Calculated properties

Within rev-vdW-DF2, atomic nitrogen on the Si-terminated (011) face of RhSi with the MnP structure (lattice axes b < a < c) (slab cell with a surface area of 1.58 nm²) (remark: not checked against measurements; the surface itself rearranges) is found to have an average formation energy per adsorbate with respect to N2 gas, 10.1 adsorbates/nm² of 0.50 eV.
Within RPBE//rev-vdW-DF2, an adlayer of atomic C on Al/Rh-terminated RhAl(110) (1.01 nm² cell) (remark: not checked against measurements; the surface itself rearranges; may be far too high, as forms that rebuild the surface were set aside) is found to have a mean formation energy per adsorbate at 9.9 per nm², against CH4(g) and H2(g) of 3.77 eV.